Calculated properties

Crystal, Symmetry, Case, Theory, Remark, Result
intermetallic RhCoCu₂Al₆, No. 156, -, LDA, -, DOS within ~0.4 eV of EF 0.344 states/eV per atom
CaZnPtGe₂ (calcium zinc platinum germanide), No. 119, "Cd replacing Ca, sublattice concentration 1/5", r²SCAN, -, DOS within ~0.4 eV of EF 0.311 states/eV per atom
intermetallic Sr₄Ir₂Cd₃In, No. 8, -, r²SCAN, -, DOS within ~0.4 eV of EF 0.561 states/eV per atom; Sr₂IrCd₂–Sr₂IrIn₂ mixing energy (C2/m endmembers as reference) -3.343 meV atom⁻¹
intermetallic Pt₅Ag₆, No. 8, "Au replacing Pt (next to 8 Ag and 4 Pt), sublattice concentration 1/15", r2SCAN+SOC, -, DOS within ~0.4 eV of EF 0.489 states/eV per atom
intermetallic PtPd₄Ni₄, No. 139, "Au replacing Ni, sublattice concentration 1/12", TM, -, DOS within ~0.4 eV of EF 1.237 states/eV per atom; spin polarization around the Fermi energy -60.65 %; total spin magnetic moment of the cell 14.7 Bohr magnetons; largest local magnetic moment (spin contribution) 0.932 Bohr magnetons
intermetallic CaLa₂Zn, No. 71, -, PBEsol, -, DOS within ~0.4 eV of EF 1.078 states/eV per atom
intermetallic HfZrMoRh, No. 216, -, HSE06, -, DOS within ~0.4 eV of EF 0.548 states/eV per atom
BaNb₇O₉ (barium niobium oxide), No. 123, -, OFR2, -, DOS within ~0.4 eV of EF 0.278 states/eV per atom
intermetallic Fe₃Co₂Ni₅, No. 156, -, N12, -, DOS within ~0.4 eV of EF 1.367 states/eV per atom; spin polarization around the Fermi energy -36.61 %; largest local magnetic moment (spin contribution) 2.349 Bohr magnetons
intermetallic Ti₂MoRh₉, No. 123, "neutral vacancy on the Rh sublattice (site 3 of 4), 48-atom host supercell", r2SCAN+SOC, -, DOS within ~0.4 eV of EF 0.715 states/eV per atom
intermetallic Cu₃Sn, No. 194, "Au replacing Sn, 16.7% Au doping", r2SCAN+SOC, -, DOS within ~0.4 eV of EF 0.281 states/eV per atom
AlB2-type NbB2, P6/mmm, -, HSE06, -, DOS within ~0.4 eV of EF 0.276 states/eV per atom
intermetallic Ba₅Sr₄Ca₄, No. 2, "La replacing Sr, sublattice concentration 1/8", r²SCAN, -, DOS within ~0.4 eV of EF 1.373 states/eV per atom
Y6Pt13Ga4, Im-3m, "Ir substituting for Pt (6-fold site), 1 in 26", HSE03, -, DOS within ~0.4 eV of EF 0.276 states/eV per atom
Sc₈C₃Se₃O, No. 166, "P replacing C, sublattice concentration 1/6", LDA, -, DOS within ~0.4 eV of EF 0.426 states/eV per atom
Hf₄Ti₂Al₃C₃ (hafnium titanium aluminum carbide), No. 15, "neutral vacancy on the C sublattice (site 1 of 2), 24-atom host supercell", AM05, -, DOS within ~0.4 eV of EF 0.476 states/eV per atom
Si₈C₇Ge, No. 25, "neutral vacancy on the Si sublattice (site 3 of 6), 64-atom host supercell", rVV10, -, DOS within ~0.4 eV of EF 0.139 states/eV per atom
Ca₄SnP (calcium tin phosphide), No. 123, "Bi replacing Sn, sublattice concentration 1/4", PBEsol, -, DOS within ~0.4 eV of EF 0.418 states/eV per atom
intermetallic Pt₂CuAl₃, No. 123, -, r²SCAN, -, DOS within ~0.4 eV of EF 0.272 states/eV per atom
intermetallic Ti₅WZn₂, No. 139, "Zr replacing Ti (next to 8 Ti, 2 W and 4 Zn), sublattice concentration 1/20", r2SCAN+SOC, -, DOS within ~0.4 eV of EF 1.199 states/eV per atom
Sc₆PtTe₂ (scandium platinum telluride), No. 157, -, HSE06, -, DOS within ~0.4 eV of EF 0.775 states/eV per atom
intermetallic Ag₁₂Ga₃Sn, No. 123, -, r²SCAN, "doubtful: the k-mesh, or the interpolation on it, may be too coarse", DOS within ~0.4 eV of EF 0.331 states/eV per atom
Ti₄Cu₃O₁₂ (titanium copper oxide), No. 204, "Hf replacing Ti, sublattice concentration 1/8", HSE12s, -, DOS within ~0.4 eV of EF 0.279 states/eV per atom
intermetallic Pt₃RhAl₄, No. 229, -, HSE06, -, DOS within ~0.4 eV of EF 0.357 states/eV per atom
Fe₃Al₂Si (iron aluminum silicide), No. 194, -, HSE06, -, DOS within ~0.4 eV of EF 0.321 states/eV per atom; spin polarization around the Fermi energy -19.98 %; largest local magnetic moment (spin contribution) 2.428 Bohr magnetons
intermetallic CrFeRh₄Ga₂, No. 123, "Pd replacing Rh, sublattice concentration 1/16", r2SCAN+rVV10, -, DOS within ~0.4 eV of EF 0.515 states/eV per atom; spin polarization around the Fermi energy 27.00 %; total spin magnetic moment of the cell 32.61 Bohr magnetons; largest local magnetic moment (spin contribution) 3.453 Bohr magnetons
Ta₅Ni₄P₄ (tantalum nickel phosphide), No. 2, "neutral vacancy on the P sublattice, 26-atom host supercell", HISS, -, DOS within ~0.4 eV of EF 0.305 states/eV per atom
Ir4Ni, R-3m, "Ag substituting for Ni, 1 in 7", r2SCAN+rVV10, -, DOS within ~0.4 eV of EF 1.035 states/eV per atom
intermetallic ZnInSn, No. 216, "Ga replacing Zn, sublattice concentration 1/8", vdW-DF3-opt2, -, DOS within ~0.4 eV of EF 0.467 states/eV per atom
intermetallic BaMg₂AuZn, No. 107, -, HSE06, -, DOS within ~0.4 eV of EF 0.563 states/eV per atom
Ti₂SiGe₃, No. 21, "Al replacing Si, sublattice concentration 1/6", r²SCAN, -, DOS within ~0.4 eV of EF 0.385 states/eV per atom
intermetallic Yb₂Pd₂In, No. 127, "Mg replacing In, sublattice concentration 1/6", r2SCAN+SOC, "doubtful: the average over energy may be far from the value at the Fermi level itself, and can even change the other way", DOS within ~0.4 eV of EF 4.048 states/eV per atom